Calculated properties

At the r2SCAN+rVV10 level, the (001) facet of chalcopyrite As<sub>2</sub>GaIn shows a γ<sub>surf</sub> of 0.96 J m⁻².
According to r²SCAN, the (212) surface of TiOsIr2 (P4/mmm) has a γ<sub>surf</sub> of 2.88 J m⁻².